First-principles data

CH3CHO(ads) on NiAl(100) with Al termination by optB88-vdW//rev-vdW-DF2 (remark: the same calculation in rev-vdW-DF2 missed its lab check on binding energies) → harmonic free energy of adsorption at 10 Pa (200 °C) -1.21 eV, harmonic free energy of adsorption at 10 Pa (300 °C) -0.93 eV, harmonic free energy of adsorption at 10 Pa (400 °C) -0.65 eV